Calculated properties

an interfacial Ge dangling bond (Si₂Ge back-bonds) at SiO2 on unstrained Si0.5Ge0.5(001) (0.9 Å from interface 1 on the Si0.5Ge0.5 side) was studied in HSE06 hybrid DFT (remark: one site in one model; one charge is only metastable; this method failed its lab check on Si and SiC), where its Et − Ev (+1/0), Si0.5Ge0.5 equals -0.40 eV.